Crystal; Symmetry; Method; me* [m0]
Sn3SiS8; C2, no. 5; PBE; 0.45
Ge4STeSe2; Pm, no. 6; r2SCAN+rVV10; 0.28
SnSi2GeO8; Pm; PBE+D3(BJ); 0.30
half-Heusler LuNiSb; F-43m, no. 216; r²SCAN; 0.69